First-principles data

Calculations on the reaction [C4H9S]* + WCl5 → Cl* + [C4H9S]WCl4 at a full inhibitor layer of butanethiol (bound by BuSH → C4H9S* + ½ H2; 6.1 per nm²) on bare W(110) surface (in-plane cell area 1.48 nm²) with r²SCAN+rVV10 (remark: an inhibitor lifts off the surface, over an unknown barrier; includes a rearrangement of the surface) yield a reacting W-S distance at the transition state of 2.28 Å, a reacting W-Cl distance at the transition state (shorter of two) of 2.77 Å and a reacting W-Cl distance at the transition state (longer of two) of 3.36 Å.